{"formula": "Sc2CoSb", "sg": "P21/m", "xc": "DFT (r2SCAN)", "Fermi-level density of states [per eV per atom]": 0.053}